According to r2SCAN+rVV10, a Pca2_1 HfO<sub>2</sub> (111) slab in vacuum (5 cation layers) (polar axis c, at -1.5% biaxial strain, with 1 × (OH⁻ added on the positive face and H⁺ added on the negative face) per 44 Å² cell) (remark: the same calculation in HSE06 missed its lab check; sensitive to the arrangement of H; the k-mesh can miss a band edge) has an E<sub>vac</sub> − E<sub>VBM</sub>(bulk) at the positive polar surface of 6.96 eV and an ionization energy from the bulk VBM at the negative polar surface of 6.65 eV.
At the one-shot HSE06 on r2SCAN+rVV10 orbitals and geometries level, a substrate-free Hf<sub>0.5</sub>Zr<sub>0.5</sub>O<sub>2</sub> film 6 cation layers thick, cut parallel to the (001) plane of the monoclinic P21/c crystal (Hf and Zr in alternate planes, with 1 HF taken up on each face per 27 Å² cell) (remark: this method missed its lab check; sensitive to the arrangement of H; the k-mesh can miss a band edge) shows an ionization energy from the bulk VBM at the surface with the higher vacuum level of 8.61 eV and an ionization energy from the bulk VBM at the surface with the lower vacuum level of 8.51 eV.